With r²SCAN, we obtain for tetragonal ReNaRb₂O₄ (I4̄) a calculated minimum vertical band gap in the presence of SOC of 2.12 eV.
With r²SCAN+rVV10, we obtain for Na2RaAs4 (C2/c) a calculated minimum vertical band gap in the presence of SOC of 0.88 eV.
Calculations on orthorhombic Ta₂Ba₂O₇ (Imma) with r²SCAN yield a calculated minimum vertical band gap in the presence of SOC of 3.55 eV.
Calculations on cubic InTlRb₂F₆ (Fm3̄m) with r²SCAN yield a calculated minimum vertical band gap in the presence of SOC of 4.61 eV.
Calculations on tetragonal SnCs₃Cl₇ (P4/mbm) with r²SCAN+rVV10 yield a calculated minimum vertical band gap in the presence of SOC of 2.83 eV.
Calculations on orthorhombic Ca₂Sb₂O₅ (Pnma) with r²SCAN yield a calculated minimum vertical band gap in the presence of SOC of 2.45 eV.
Calculations on triclinic In₂Be₂HgCl₆ (P1̄) with r²SCAN+rVV10 yield a calculated minimum vertical band gap in the presence of SOC of 2.29 eV.
Calculations on monoclinic RaLi₃P₂ (C2/m) with r²SCAN yield a calculated minimum vertical band gap in the presence of SOC of 0.93 eV.
With r²SCAN+rVV10, we obtain for monoclinic Sc₂LaK₃Te₆ (C2/m) a calculated minimum vertical band gap in the presence of SOC of 1.65 eV.
Calculations on rhombohedral BiLiSeS (R3m) with r²SCAN yield a calculated minimum vertical band gap in the presence of SOC of 0.88 eV.
Calculations on trigonal Al₂NaCsI₈ (P3̄) with r²SCAN+rVV10 yield a calculated minimum vertical band gap in the presence of SOC of 3.93 eV.
Calculations on cubic SnSrBa (F4̄3m) with r²SCAN yield a calculated minimum vertical band gap in the presence of SOC of 0.48 eV.
With r²SCAN+rVV10, we obtain for monoclinic CuLaTe₂ (P2₁/c) a calculated minimum vertical band gap in the presence of SOC of 0.66 eV.
Calculations on monoclinic Bi₂YK₃S₆ (C2/m) with r²SCAN+rVV10 yield a calculated minimum vertical band gap in the presence of SOC of 1.89 eV.
With r²SCAN, we obtain for monoclinic WCa₂K₂O₆ (C2/m) a calculated minimum vertical band gap in the presence of SOC of 3.80 eV.
With r²SCAN+rVV10, we obtain for rhombohedral AcIn₂NaBr₆ (R3) a calculated minimum vertical band gap in the presence of SOC of 3.64 eV.